Calculated properties

Within binary-encounter-Bethe (BEB) theory on G0W0 levels//ωB97X-D3(BJ), gaseous Mo(NMe2) (name: (dimethylamido)molybdenum) (remark: not checked against measurements) is found to have a total electron impact ionisation cross-section at 50 eV of 16.1 Å², a total electron impact ionisation cross-section at 70 eV of 16.5 Å², a total electron impact ionisation cross-section at 100 eV of 15.7 Å², a total electron impact ionisation cross-section at 200 eV of 12.2 Å², a total electron impact ionisation cross-section at 500 eV of 7.08 Å² and a total electron impact ionisation cross-section at 1000 eV of 4.27 Å².